| Formula | Space group | Functional | N_3d(E_F) of Cu in states/(eV·Cu atom) | N_4d(E_F) of Ag in states/(eV·Ag atom) | N_3p(E_F) of Al in states/(eV·Al atom) |
|---|---|---|---|---|---|
| Cu-Ag-Al compound CuAgAl₂ | Cmcm, orthorhombic | r2SCAN | 0.085 | 0.063 | 0.18 |